First-principles data

r2SCAN gives TaAu$_{2}$ [Immm] a heat of formation of -0.1 eV atom⁻¹.
r2SCAN predicts that Na$_{2}$Pd$_{3}$Ge$_{5}$ [Ibam] has a volume of 19 Å³ per atom.